compound  space group  functional  result
BaCaCoN2  C2/m  PET-OMat-S (machine-learned potential)  shear modulus (Hill average) 27.98 GPa; Young's modulus (Hill average) 71.98 GPa; Poisson's ratio (Hill average) 0.286; longitudinal speed of sound in a polycrystal 4.540 km/s; transverse speed of sound in a polycrystal 2.485 km/s; elastic Debye temperature 307.2 K
YPt2In  P21/m  PET-MAD-S 1.6 (machine-learned potential)  shear modulus (Hill average) 36.45 GPa; Young's modulus (Hill average) 98.80 GPa; Poisson's ratio (Hill average) 0.355; longitudinal speed of sound in a polycrystal 3.648 km/s; transverse speed of sound in a polycrystal 1.729 km/s; elastic Debye temperature 212.6 K
Heusler MnFe2Si  -  PET-OMat-S (machine-learned potential)  shear modulus (Hill average) 127.1 GPa; Young's modulus (Hill average) 330.0 GPa; elastic constant C11 384.2 GPa; elastic constant C12 215.6 GPa; elastic constant C44 167.3 GPa; Poisson's ratio (Hill average) 0.298
HfWN2  P-6  PET-MAD-S 1.6 (machine-learned potential)  shear modulus (Hill average) 158.3 GPa; Young's modulus (Hill average) 400.4 GPa; elastic constant C11 456.2 GPa; elastic constant C12 207.5 GPa; elastic constant C13 162.4 GPa; elastic constant C33 577.0 GPa
SrPdAl3  I4mm  MACE-MPA-0 (machine-learned potential)  shear modulus (Hill average) 30.74 GPa; Young's modulus (Hill average) 79.27 GPa; elastic constant C11 97.01 GPa; elastic constant C12 31.90 GPa; elastic constant C13 53.69 GPa; elastic constant C33 95.49 GPa
Sc3HfCu2  P4/mmm  PET-OMat-S (machine-learned potential)  shear modulus (Hill average) 38.10 GPa; Young's modulus (Hill average) 99.00 GPa; elastic constant C11 123.4 GPa; elastic constant C12 59.45 GPa; elastic constant C13 65.86 GPa; elastic constant C33 111.0 GPa
Cr4Cu2CN  Pmm2  PET-OMat-S (machine-learned potential)  shear modulus (Hill average) 50.36 GPa; Young's modulus (Hill average) 133.9 GPa; highest zone-centre vibration of the computed cell 684.9 cm⁻¹; Poisson's ratio (Hill average) 0.330; longitudinal speed of sound in a polycrystal 5.347 km/s; transverse speed of sound in a polycrystal 2.693 km/s
Hf2ZrCrN4  Pmmm  PET-OMat-S (machine-learned potential)  shear modulus (Hill average) 125.6 GPa; Young's modulus (Hill average) 323.4 GPa; Poisson's ratio (Hill average) 0.287; longitudinal speed of sound in a polycrystal 6.391 km/s; transverse speed of sound in a polycrystal 3.491 km/s; elastic Debye temperature 518.0 K